Simulation summary

Q: What does DFT (LDA) give for a neutral Ti vacancy defect (v_Ti) in Ti2Ni4Pd5Al (P4/mmm, No. 123)?
A: The change of the net moment by a vacancy is 0.00 μB.

Task: estimate the DFT-r2SCAN result for a neutral In vacancy defect (v_In) in InTi3N2 (P63/mmc, No. 194).
Answer: change of the net moment by a vacancy 0.00 μB